Calculated properties

## free-standing La2O3 (0001) thin film of 4 cation layers (hexagonal, P-3m1), indexed on a 3.9 × 3.9 × 6.1 Å cell, 2×2 cell, with 1 H2O taken up on each face per 53 Å² cell
r²SCAN+rVV10 results
remark: not checked against measurements; it may have no barrier to the lower form; only metastable
surface stress along the cell's 7.86 Å edge (positive if tensile): 0.53 N/m
surface stress perpendicular to the cell's 7.86 Å edge (positive if tensile): 0.65 N/m
magnitude of the shear surface stress along the cell's 7.86 Å edge: 0.11 N/m